First-principles data

Task: estimate the rev-vdW-DF2 result for the reaction SiF2* → SiF* + F* on Co/Si-terminated CoSi2(110) (remark: this method missed its lab check).
Answer: barrier height from the adsorbed reactant to the transition state 0.70 eV and E_a,app (from the gas-phase reactant) -1.24 eV

Task: estimate the r2SCAN+rVV10//rev-vdW-DF2 result for the reaction Ru(dmbd)(CO)3* → Ru(CH3C(CH)C(CH2)CH3)(CO)3* + H* on Al/Ru-terminated RuAl(110) (dmbd: 2,3-dimethylbutadiene) (remark: the same calculation in rev-vdW-DF2 missed its lab check; the slab's lower magnetic state isn't used).
Answer: barrier height from the adsorbed reactant to the transition state 0.26 eV and E_a,app (from the gas-phase reactant) -3.32 eV

Q: What does RPBE//rev-vdW-DF2 give for cyclo[CH(SiH3)CHCHCHCH]* decomposition to (Cp)* and SiH3* over Si-terminated HfSi(210) (indexed with b < c < a)?
A: The barrier height from the adsorbed reactant to the transition state is 0.42 eV and the E_a,app (from the gas-phase reactant) is -0.18 eV.

Task: estimate the optB88-vdW//rev-vdW-DF2 result for the reaction Al(iPr-amd)Cl* → AlCl* + iPr-amd* on Al/Cu-terminated θ-CuAl2(101) (iPr-amd: N,N'-diisopropylacetamidinate) (remark: the same calculation in rev-vdW-DF2 missed its lab check).
Answer: barrier height from the adsorbed reactant to the transition state 1.38 eV

Q: What does optB88-vdW//rev-vdW-DF2 give for Si3H8* → SiH3SiHSiH3* + H* on I-precovered, Si-terminated Mo3Si(110) (5.9 I/nm²) (surface cell area 1.35 nm²) (remark: the same calculation in rev-vdW-DF2 missed its lab check on clean surfaces' barriers; it may split as it lands; the layer rearranges into a higher form than its reference, and a lower one may exist)?
A: The barrier height from the adsorbed reactant to the transition state is 1.29 eV.

Q: What does optB88-vdW//rev-vdW-DF2 give for HI* → H* + I* on the Si-terminated ZrSi2(021) surface (c < a < b setting) (remark: the same calculation in rev-vdW-DF2 missed its lab check; the saddle is mainly another motion than the bond's breaking)?
A: The barrier height from the adsorbed reactant to the transition state is 0.17 eV and the E_a,app (from the gas-phase reactant) is -0.33 eV.

Q: What does optB88-vdW//rev-vdW-DF2 give for the reaction Sc(acac)3* → Sc(CH3C(O)CHC(CH2)O)(acac)2* + H* on Al/Sc-terminated Al3Sc(111) precovered with 6.9 H per nm² (2.03 nm² cell, acac: acetylacetonate) (remark: the same calculation in rev-vdW-DF2 missed its lab check on clean surfaces' barriers; the search may have missed a lower arrangement of the layer)?
A: The barrier height from the adsorbed reactant to the transition state is 0.98 eV and the ΔE_a,app (covered − clean), with gas-phase reference states is 0.89 eV.

Task: estimate the r2SCAN+rVV10//rev-vdW-DF2 result for decomposition of adsorbed Hf(HCl)(NH)Cl to adsorbed Hf(NH)Cl and adsorbed HCl on Hf/N-terminated HfN(100) (remark: the same calculation in rev-vdW-DF2 missed its lab check; freeing the products takes more than this barrier; a reactant or product has no intact minimum; further bonds break past the saddle).
Answer: barrier height from the adsorbed reactant to the transition state 0.23 eV

Q: What does RPBE//rev-vdW-DF2 give for formation of a CH3C(CH2)(CH3)N ligand from surface-bound Mo((CH3)3CN)2(N(CH3)2)2 with loss of H*, giving Mo(CH3C(CH2)(CH3)N)((CH3)3CN)(N(CH3)2)2* on Mo(321) with a 7.8 O/nm² precoverage (surface cell area 1.67 nm²) (remark: the layer rearranges into a higher form than its reference, and a lower one may exist; it may split as it lands; the reactant is unbound in this method, so this means little)?
A: The barrier height from the adsorbed reactant to the transition state is 0.90 eV.

Task: estimate the optB88-vdW//rev-vdW-DF2 result for the reaction Al(N(CH3)2)(EtCp)* → Al(EtCp)* + N(CH3)2* on Al-terminated NiAl(100) (remark: the same calculation in rev-vdW-DF2 missed its lab check; an adsorbate's ring lies on the surface, and has nearly left its metal).
Answer: barrier height from the adsorbed reactant to the transition state 1.08 eV

Task: estimate the r2SCAN+rVV10//rev-vdW-DF2 result for the reaction AlH(CH3)2* → AlH(CH3)* + CH3* on Al/Rh-terminated RhAl(110) precovered with 7.9 CH3 per nm² (1.01 nm² cell) (remark: the same calculation in rev-vdW-DF2 missed its lab check on clean surfaces' barriers; the surface itself rearranges; the layer rearranges into a higher form than its reference, and a lower one may exist).
Answer: barrier height from the adsorbed reactant to the transition state 0.96 eV, reverse activation barrier from the separately adsorbed products 1.39 eV and E_a,app (from the gas-phase reactant) 0.35 eV

Task: estimate the RPBE//rev-vdW-DF2 result for Pt(CH3)2(CO)2* ⟶ Pt(CH2)(CH3)(CO)2* + H* on a 15.8 nm⁻² Si-precovered, Si-terminated PtSi(011) surface (b < a < c) (surface cell area 1.58 nm²) (remark: the surface itself rearranges; the search may have missed a lower arrangement of the layer; a lower path, on which other bonds change too, may exist).
Answer: barrier height from the adsorbed reactant to the transition state 1.56 eV and E_a,app (from the gas-phase reactant) 1.58 eV

Task: estimate the RPBE//rev-vdW-DF2 result for the reaction Rh(acac)(CO)2* → Rh(CH3C(O)CHC(CH2)O)(CO)2* + H* on Rh(100) (acac: acetylacetonate).
Answer: barrier height from the adsorbed reactant to the transition state 0.44 eV and E_a,app (from the gas-phase reactant) -0.88 eV

Q: What does RPBE//rev-vdW-DF2 give for Me-amd ligand loss from adsorbed Zn(Me-amd) on Co(0001), with both fragments staying adsorbed (Me-amd: N,N'-dimethylacetamidinate) (remark: the saddle has no imaginary mode on a rigid slab)?
A: The barrier height from the adsorbed reactant to the transition state is 0.70 eV.

Q: What does r2SCAN+rVV10//rev-vdW-DF2 give for the reaction Si3H8* → SiH3SiH2* + SiH3* on Si-terminated C54-TiSi2(111) precovered with 3.9 (Cp) per nm² (surface cell area 1.82 nm²) (remark: the same calculation in rev-vdW-DF2 missed its lab check on clean surfaces' barriers; it may split as it lands; the layer has a lower arrangement that the search missed; the saddle has no imaginary mode on a rigid slab; the layer rearranges into a higher form than its reference, and a lower one may exist; DFT didn't follow the whole path)?
A: The barrier height from the adsorbed reactant to the transition state is 2.52 eV.

Task: estimate the r2SCAN+rVV10//rev-vdW-DF2 result for CH3CH(CH3)N(ads) → CH3C(CH3)N(ads) + H(ads) on Al/Cu-terminated η2-CuAl(001) in the b < c < a axis setting (remark: the same calculation in rev-vdW-DF2 missed its lab check).
Answer: barrier height from the adsorbed reactant to the transition state 0.31 eV